Simulation summary

## Ru (ruthenium) (P6$_3$/mmc, hexagonal), Cu-F pair (Cu on Ru's site and F off-centre on a vacant Ru site), 96-site supercell
PBEsol on rescaled r²SCAN geometries results
remark: not checked against measurements; may include binding to the vacancy beside F; only an order of magnitude, with no vibrational entropy
log10 of the equilibrium pairing constant (the pairs' concentration over the product of the lone atoms', all per host atom, in dilute solution at 100 °C): 7.2
log10 of the equilibrium pairing constant (the pairs' concentration over the product of the lone atoms', all per host atom, in dilute solution at 400 °C): 4.3

## Ge(C$_7$H$_4$O$_3$)(OH)$_4$²⁻ (aq), octahedral, singlet, ligand bound by 1 carboxyl O and 1 phenolic O; ligand, in any protonation state: salicylate
ωB97M-V/SMD//B3LYP-D4 with no outer waters results
intrinsic atomic orbital charge on Ge: 1.66 e
intrinsic atomic orbital charge on the salicylate ligand: -1.35 e
mean intrinsic atomic orbital charge per hydroxide ligand: -0.58 e
intrinsic atomic orbital charge on the most positive H: 0.380 e

## Ni3Al (Pm-3m), I trapped at a vacancy of Al, I next to 12 Ni
DFT-r2SCAN results
remark: run without spin, though r2SCAN would give the crystal moments
vibrational energy ħω of I in the fixed host (lowest of three modes): 18 meV
vibrational energy ħω of I in the fixed host (middle of three modes): 18 meV
vibrational energy ħω of I in the fixed host (highest of three modes): 18 meV

## a-In-Zn-O (cation ratio In:Zn = 1:5), O atom (bonded to 4 Zn; 2.67 Å from the defect) at an O vacancy holding two H (charge +2; as one H on metal and a hydroxyl; the missing O was bonded to 4 Zn; nearest metals Zn at 1.9 Å, Zn at 2.0 Å, Zn at 2.2 Å, Zn at 2.4 Å and Zn at 2.7 Å)
LAK on r²SCAN geometries results
remark: such values missed their lab check; a learned potential made the glass
quadrupole coupling C_Q of ¹⁷O: -3.12 MHz

## the reaction SiH3Cl* → SiH3* + Cl* on Si-terminated TaSi2(10-12) precovered with 9.2 Cl per nm², 1.53 nm² cell
r²SCAN+rVV10//rev-vdW-DF2 results
remark: the same calculation in rev-vdW-DF2 missed its lab check on clean surfaces' barriers; the layer has a lower arrangement that the search missed; the barrier may be too high, as the path starts above the reactants' lowest state; the surface itself rearranges; counts from the reactant's rearranged layer; the top may be too high, as its layer is in a higher form than the reactant's; may include a further rebuilding of the surface; the layer is metastable
energy of the transition state relative to the gas-phase reactant: 2.73 eV

## product complex of the gas-phase protolysis Rh(MeCp)(chd) + CH3SH → Rh(CH3S)(chd) + MeCpH, singlet; MeCpH: 1-methylcyclopentadiene, chd: 1,3-cyclohexadiene
ωB97M-V//ωB97X-D3(BJ) results
remark: not checked against measurements
enthalpy at 298 K relative to the separated reactants: 30.1 kJ/mol

## Zr at the coincidence interface of Ru(0001) with bcc Ta(110), one solute atom per 0.76 nm², matched at 6:5 surface cells, rotated by 19.5°, Ta strained by 0.2% and -1.8%
DFT-r2SCAN results
remark: this method missed its lab check; an idealized interface, with no sites tried inside the Ta; the conductor would break within itself first
Rice-Wang change in the work of separation per solute atom (negative if embrittling) (solute on the Ru fracture surface): -1.12 eV
change in the work of separation per area (solute on the Ru fracture surface): -0.24 J/m²

## 4H-SiC (P63mc), Sc on Si's site next to Sc on Si's site, 4H polytype, charge -1, spin 1/2, on the quasi-cubic site of Si and the quasi-cubic site of Si, about C1 symmetry, nucleus: C with 4 Si at 1.87 to 1.90 Å, 2.92 Å from the atom with the most spin
DFT-HSE06 results
principal ¹³C hyperfine value (smallest in size): 8.08 MHz
principal ¹³C hyperfine value (middle in size): 8.17 MHz
principal ¹³C hyperfine value (largest in size): 17.4 MHz
core-polarization part of the isotropic ¹³C hyperfine coupling: -2.91 MHz

## TiN(001)/m-ZrO$_2$(010)/TiN(001) stack with 5.5 extra O atoms per nm², Zr atom (bonded to 7 O at 2.05 to 2.34 Å; 3.5 Å from the defect's centre; 3.2 Å into the monoclinic ZrO2(010) from the electrode's outer plane) at Y on Zr's site (2.9 Å into the monoclinic ZrO2(010) from the electrode's outer plane) in a stack
LAK ΔSCF on r²SCAN geometries results
remark: atoms' shifts narrowly missed their lab check; one small model of the interface; without the defect, a final state screened by an electron from the metal, up to 1 eV under the poorly screened one; a final state screened by an electron from the metal, up to 1 eV under the poorly screened one
core-level Zr 3d binding-energy shift (relative to the same atom without the defect): -0.01 eV

## non-crystalline In–Ga–Zn oxide with [In]:[Ga]:[Zn] = 2:1:3, O atom (neighbours Ga at 1.81 Å (which has 4 O), Zn at 2.01 Å (4 O), Zn at 2.09 Å (4 O), Zn at 2.13 Å (5 O)), defect-free, quenched sample 5
HSE06 ΔSCF on r²SCAN geometries results
remark: not checked against measurements; a learned potential made the glass
core-level O 1s binding-energy shift (relative to its element's mean in the defect-free film): 0.17 eV

## C on O's site with added H near the interface of amorphous HfO2 on amorphous InGa3Zn2O8, 6.8 Å into the amorphous InGa3Zn2O8 from interface 2
DFT-r2SCAN results
remark: one site in one model; one charge is only metastable; includes a wider rearrangement of the stack; an unsure charge correction; the same calculation in HSE06 missed its lab check
transition level above valence band of amorphous InGa3Zn2O8 (+3/+2): 2.94 eV

## bilayer of α-In2Se3-type In2Te3 (fourfold side down) on α-In2Se3-type In2Te3 (fourfold side up) in AcBbA BaAcB stacking, sites lettered from the bottom, anions in capitals
r²SCAN+rVV10 results
remark: not checked against measurements
interlayer spacing between the facing atomic planes: 3.421 Å
interlayer shear mode of rigid layers: 9.9 cm-1
interlayer breathing mode of rigid layers: 18.2 cm-1

## rutile tin dioxide, Zn–Ta defect pair (Zn$_{\mathrm{Sn}}$–Ta$_{\mathrm{Sn}}$), charge +1, spin 1, about C1 symmetry, nucleus: Sn with 6 O at 2.01 to 2.15 Å, 2.15 Å from the atom with the most spin, mean of 2 alike
r²SCAN on HSE06 geometries results
remark: the isotropic part lacks core polarization
isotropic ¹¹⁹Sn hyperfine coupling a: 78.1 MHz
axial ¹¹⁹Sn hyperfine coupling b (A∥ = a + 2b): 2.92 MHz

## loss of H from SiH$_2$I$_2$* giving SiHI$_2$* + H* on Si-terminated MnP-type RhSi(011), axes b < a < c, pre-dosed with 12.6 Si per nm², 1.58 nm² cell
harmonic transition-state theory on rev-vdW-DF2 results
remark: this method missed its lab check on clean surfaces' barriers; the search may have missed a lower arrangement of the layer
log10 of the forward rate constant in s⁻¹ (200 °C): 9.8
log10 of the forward rate constant in s⁻¹ (300 °C): 10.3
log10 of the forward rate constant in s⁻¹ (400 °C): 10.6
log10 of the backward rate constant in s⁻¹ (300 °C, per site at unit coverages): 3.6
log10 of the reaction probability per collision from the gas (300 °C): -1.2

## O_i defect in amorphous Ga-Zn oxide, cation ratio Ga:Zn = 1:2, at a site where it rests at charge 0 as a peroxide ion, with O bonded to Ga at 1.86 Å, Zn at 2.09 Å, and O bonded to Zn at 1.91 Å, Zn at 2.12 Å, Fermi level at the conduction band minimum, against ½O2
DFT-HSE06 results
remark: a learned potential made the glass; not checked against measurements, and a related check on crystals missed; one site in one model
formation energy (charge 0): 1.21 eV
formation energy (charge -2): -1.55 eV

## Zn atom inserted into amorphous Zn$_2$SiO$_4$, charge +2, Fermi level at mid-gap, mean over cells' lowest sites
DD-PBE0 on r²SCAN geometries results
remark: not checked against measurements; a learned potential made the glass
solution energy (against a free Zn atom): -3.09 eV

## IrHF$_5$ + AlH$_3$ → IrH$_2$F$_4$ + AlH$_2$F (gas-phase ligand exchange)
r²SCAN-D4//ωB97X-D3(BJ) results
remark: not checked against measurements; strong spin-orbit coupling is left out
transition-state enthalpy at 298 K (relative to the separated reactants, quartet path, step 1 of 2): -245.8 kJ/mol

## perovskite BaTiO$_3$ with 1 Ti replaced by Nb and 1 O by N in a supercell of 8 formula units, lowest arrangement found, stress-free, space group Cm, pseudocubic axes a ≤ b ≤ c
DFT-PBEsol results
remark: not checked against measurements; the cell is polar, so this may be a frozen ferroelectric's response; includes local shifts around the defects
ionic polarization from formal charges: 24.5 μC/cm²

## hydroxylated wurtzite ZnO(0001) surface with 5.6 OH per nm² in bridge sites, surface O atom (bonded to H and 2 Zn; accepting an H bond from O; 0.2 Å above the adsorbate-free surface's top heavy atom) beside the adsorbed product of the step O-InEt2* + H2O → O-InEt(OH)* + C2H6 (earlier: InEt3 binds at O-H and loses Et as C2H6), coverage 0.92 per nm²
r²SCAN ΔSCF on r²SCAN+rVV10 geometries results
remark: its lab check passed, but had no case like this; the slab has an unscreened polarization field; the slab's own field lowers the top's lines by roughly 0.2 eV against the substrate's; the product may have lower forms
core-level O 1s binding energy (from the vacuum level of the adsorbate-free surface, calibrated to one measured line): 534.52 eV
core-level O 1s binding-energy shift (relative to the substrate's own line): 1.25 eV
initial-state part of the O 1s shift (relative to the substrate's own line): 0.23 eV

## CuAu-I ordered InGaAs$_2$, Zn–Si defect pair (Zn$_{\mathrm{Ga}}$–Si$_{\mathrm{Ga}}$), an ordered alloy, in its lowest form at each charge
DD-r²SCAN results
remark: not checked against measurements
relaxation volume (charge 0): -4.5 Å³
slope of the formation energy with tensile biaxial strain in the (001) plane (charge 0): 16 meV/%
slope of the formation energy with tensile strain under uniaxial stress along [100] of the tetragonal cell (charge 0, minimum over orientations): 7 meV/%
slope of the formation energy with tensile strain under uniaxial stress along [100] of the tetragonal cell (charge 0, maximum over orientations): 8 meV/%

## 4H-SiC (P63mc) doped with vanadium to 1.3×10²¹ cm⁻³ (2.78% of the carbon sites), periodic array of neutral dopants, site beside 4 Si (hexagonal), at the undoped r2SCAN lattice, site symmetry m, no spin-orbit coupling
DFT-r2SCAN results
remark: not checked against measurements; another form is close in energy, and other methods may prefer it
magnetic moment per dopant: 1 μB
magnetic moment on V: 0.80 μB
magnetic moment on V's neighbors: -0.02 μB

## gaseous GeCl2(OtBu), name: (tert-butoxo)dichlorogermanium
binary-encounter-Bethe (BEB) theory on G0W0 levels//ωB97X-D3(BJ) results
remark: not checked against measurements
total electron-impact ionization cross section at 10 eV: 0.0714 Å²
total electron-impact ionization cross section at 12 eV: 0.436 Å²
total electron-impact ionization cross section at 15 eV: 2.81 Å²
total electron-impact ionization cross section at 20 eV: 8.14 Å²
total electron-impact ionization cross section at 30 eV: 15.7 Å²
total electron-impact ionization cross section at 50 eV: 21.8 Å²

## CaCuSn (Imm2), r2SCAN structure, axes a < c < b
r²SCAN + spin-orbit coupling + Boltzmann transport with a constant mean free path results
remark: the same calculation in r2SCAN missed its lab check; so anisotropic that a polycrystal's value can lie far from the mean
ordinary weak-field Hall coefficient at 295 K (negative if electron-like) (field along a): 2.58 ×10⁻¹⁰ m³/C
ordinary weak-field Hall coefficient at 295 K (negative if electron-like) (field along b): 6.30 ×10⁻¹⁰ m³/C
ordinary weak-field Hall coefficient at 295 K (negative if electron-like) (field along c): 3.29 ×10⁻¹⁰ m³/C
ordinary weak-field Hall coefficient at 295 K (negative if electron-like) (averaged over directions): 4.06 ×10⁻¹⁰ m³/C

## the gas-phase dissociation NbCl4(OiPr) → NbCl3(OiPr) + Cl
B2GP-PLYP-D3(BJ)//ωB97X-D3(BJ) results
remark: not checked against measurements
bond dissociation energy at 0 K: 3.36 eV